Compound, Case, Method, Remark, Quadrupole coupling C_Q of ¹¹⁵In [MHz], Field-gradient asymmetry η
amorphous ternary oxide containing indium and zinc in a mole ratio of 1 to 1, "In atom (neighbours O at 2.08, 2.11, 2.27, 2.28, 2.28 and 2.39 Å; nearest metal Zn at 3.12 Å; 3.11 Å from the defect) at interstitial H (charge +1; as a hydroxyl; nearest metals Zn at 2.5 Å, In at 2.6 Å, In at 2.6 Å, In at 2.7 Å and In at 3.1 Å)", HSE06 on r2SCAN geometries, "such values missed their lab check, which had only other elements; a learned potential made the glass; includes a lasting rearrangement of the glass; the sign means little, as η is near 1", -314, 0.98
amorphous In-Ga-Zn oxide (In:Ga:Zn = 3:1:1), "In atom (bonded to 4 O at 2.02 to 2.12 Å), defect-free, quenched sample 7", DFT (r2SCAN), "such values missed their lab check, which had only other elements; a learned potential made the glass", -254, 0.57